First-principles data

When a Ge_Zr-Ta_Zr pair in monoclinic zirconia (charge 0, spin 1/2, about C1 symmetry, nucleus: Zr with 7 O at 2.05 to 2.28 Å, 3.65 Å from the atom with the most spin) is calculated with r2SCAN on HSE06 geometries (remark: hardly checked against measurements for such a metal; this charge is never the stable one; the isotropic part lacks core polarization; in a test radical the isotropic part was over 25% off the all-electron value), the anisotropic component (A∥ − A_iso)/2 of the ⁹¹Zr hyperfine tensor is -1.38 MHz.